Simulation summary

The etch step *GaF2 + *O + HF(g) + H2O(g) → *GaF2-F + *O-H + H2O(g) (HF splitting its H-F bond over GaF2 and O, with H2O as the proton's relay) on fluorinated β-Ga2O3(010) with surface densities of 2.9 nm⁻² terminal F and 8.7 nm⁻² bridging F (at a site with one Ga that starts bonded to F at 1.75, F at 1.99, O at 1.87, O at 1.87 and O at 2.05 Å, 1.37 nm² cell) was studied in r²SCAN+rVV10 (remark: the surface is metastable, as it has a lower form), where its length of the newly formed Ga–F bond in the product equals 1.79 angstrom and its length of the newly formed O–H bond in the product equals 0.98 angstrom.